DFT results

## reconstructed, unterminated β-Si₃N₄(0001) slab, one impact of a neutral 50 eV Ar atom, perpendicular incidence, impact site 0.1 Å from the centre of the largest hollow among the top atoms, path missing N (1.7 Å below the top) by 0.24 Å and Si (1.9 Å below the top) by 1.54 Å, slab temperature 0 K, at the time of peak projectile force
r²SCAN molecular dynamics results
remark: one trajectory, not a mean
instantaneous force on the projectile: 28.9 eV/Å
distance from the impinging particle to its closest nitrogen neighbor: 1.59 angstrom
instantaneous projectile kinetic energy: 35.46 eV